Computed values

formula, system, theory, remark, result
amorphous oxide with a metal composition of In:Ga:Zn = 1:3:6, "O atom (bonded to 4 Zn; to 5 Zn without the defect; 1.67 Å from the defect) at an O vacancy (charge +2; the missing O was bonded to 1 In and 3 Zn; nearest metals Zn at 2.0 Å, Zn at 2.0 Å, In at 2.4 Å, Zn at 2.5 Å and Zn at 2.9 Å)", HSE06 on r2SCAN geometries, such values missed their lab check; a learned potential made the glass, quadrupole coupling C_Q of ¹⁷O -2.49 MHz
addition reaction MoO2(acac)2 + HI → MoO(acac)2(OH)I in the gas phase, acac: acetylacetonate, ωB97X-D3(BJ), -, "activation entropy at 298 K and 1 bar (from separated reactants, singlet path) -161.8 J/(mol K); zero-point contribution to the activation enthalpy (from separated reactants, singlet path) 11.8 kJ/mol"